Computed values

crystal, space group, case, theory, result
MgIr2Ga, P4/mmm, -, r2SCAN meta-GGA, lowest optical phonon at the zone centre (negative if imaginary) 90.96 cm⁻¹
CaAg2SeTe, P3m1, -, DFT (PBEsol), lowest optical phonon at the zone centre (negative if imaginary) 55.30 cm⁻¹
Hg2ZnSeTe2, I-4m2, -, Stillinger-Weber (force field), lowest optical phonon at the zone centre (negative if imaginary) 48.42 cm⁻¹
PtPbPO6, P312, -, MACE-MPA-0 (machine-learned potential), lowest optical phonon at the zone centre (negative if imaginary) 61.73 cm⁻¹
LaInF6, Fm-3m, +1% biaxial strain in the (001) plane, DFT (PBEsol), lowest optical phonon at the zone centre (negative if imaginary) 42.54 cm⁻¹; mean electronic relative permittivity 2.074; long-wavelength refractive index (mean over directions) 1.440; birefringence (extraordinary less ordinary index) -0.001
Ca2PdNiZn, Imm2, (001)-plane biaxial strain: +1.5%, DFT (PBEsol), lowest optical phonon at the zone centre (negative if imaginary) 99.81 cm⁻¹
FrRb2Ag3As2, R-3m, at the lattice parameters of FrRb2Ag3Sb2, PET-MAD-S 1.6 (machine-learned potential), lowest optical phonon at the zone centre (negative if imaginary) 24.91 cm⁻¹
Pt7Ni2, P-31m, (11-20)-plane biaxial strain: +1.6%, MEAM (force field), lowest optical phonon at the zone centre (negative if imaginary) 68.97 cm⁻¹
Cs3RbCu2P2, Pm, "under biaxial strain of -3.6% in the (100) plane, other dimensions fixed", r2SCAN meta-GGA, lowest optical phonon at the zone centre (negative if imaginary) 44.56 cm⁻¹
SrNa2SiSSe3, Cm, -, MACE-MPA-0 (machine-learned potential), lowest optical phonon at the zone centre (negative if imaginary) 58.07 cm⁻¹
Ca2PbCl6, C2/m, at the lattice parameters of Ca2PbBr6, r2SCAN+rVV10, lowest optical phonon at the zone centre (negative if imaginary) 11.74 cm⁻¹
rock-salt InAs, Fm-3m, -1% biaxial strain in the (001) plane, r2SCAN meta-GGA, lowest optical phonon at the zone centre (negative if imaginary) 103.7 cm⁻¹
LaScTa2O8, C2, -, DFT (PBEsol), lowest optical phonon at the zone centre (negative if imaginary) 81.93 cm⁻¹; mean electronic relative permittivity 5.118; long-wavelength refractive index (mean over directions) 2.262
CaSnP2O8, C2/m, -, HSE06 hybrid DFT, lowest optical phonon at the zone centre (negative if imaginary) 48.75 cm⁻¹
Cd3Zn2STe4, Imm2, -, Stillinger-Weber (force field), lowest optical phonon at the zone centre (negative if imaginary) 43.02 cm⁻¹
YZr2Ni, P4mm, -, MACE-MPA-0 (machine-learned potential), lowest optical phonon at the zone centre (negative if imaginary) 78.43 cm⁻¹
Li2Tl2STe3, C2, "under biaxial strain of +1% in the (001) plane, other dimensions fixed", MACE-MPA-0 (machine-learned potential), lowest optical phonon at the zone centre (negative if imaginary) 35.00 cm⁻¹
Ti2Co, I4/mcm, -, r2SCAN meta-GGA, lowest optical phonon at the zone centre (negative if imaginary) 137.6 cm⁻¹
GaAlAsSb, Pmc21, (100)-plane biaxial strain: +0.5%, PET-MAD-S 1.6+D3(BJ) (machine-learned potential), lowest optical phonon at the zone centre (negative if imaginary) 56.23 cm⁻¹
KNa2POS3, Cm, under 1 GPa pressure, DFT (PBEsol), lowest optical phonon at the zone centre (negative if imaginary) 73.96 cm⁻¹; mean electronic relative permittivity 3.579; long-wavelength refractive index (mean over directions) 1.892
CuGa3Sb2Te2, P-4m2, -, PET-OMAD-S (machine-learned potential), lowest optical phonon at the zone centre (negative if imaginary) 46.60 cm⁻¹
CdCuOS, P4/nmm, -, r2SCAN meta-GGA, lowest optical phonon at the zone centre (negative if imaginary) 27.67 cm⁻¹
CuSn, P6/mmm, -, r2SCAN meta-GGA, lowest optical phonon at the zone centre (negative if imaginary) 34.88 cm⁻¹
RbCO3, R-3c, (11-20)-plane biaxial strain: -2.4%, DFT (PBEsol), lowest optical phonon at the zone centre (negative if imaginary) 27.93 cm⁻¹
A15 Mo3Si, -, -, PET-OMat-S (machine-learned potential), lowest optical phonon at the zone centre (negative if imaginary) 132.3 cm⁻¹
MgZr3, P-6m2, -, PET-OMat-S (machine-learned potential), lowest optical phonon at the zone centre (negative if imaginary) 58.23 cm⁻¹
TlNbO4, P2/c, -, HSE12s+SOC, lowest optical phonon at the zone centre (negative if imaginary) 88.46 cm⁻¹
TiPt5, Cmmm, -, r2SCAN meta-GGA, lowest optical phonon at the zone centre (negative if imaginary) 91.76 cm⁻¹
Fr2MnI2Cl4, I4/mmm, (001)-plane biaxial strain: +0.5%, r2SCAN meta-GGA, lowest optical phonon at the zone centre (negative if imaginary) 31.16 cm⁻¹
K2CdPbO4, P2/m, -, DFT (PBEsol), lowest optical phonon at the zone centre (negative if imaginary) 80.95 cm⁻¹
AlCu, P6/mmm, -, EAM (force field), lowest optical phonon at the zone centre (negative if imaginary) 97.75 cm⁻¹
Zr2TiAu, P4/mmm, (100)-plane biaxial strain: -1.6%, EAM (force field), lowest optical phonon at the zone centre (negative if imaginary) 71.11 cm⁻¹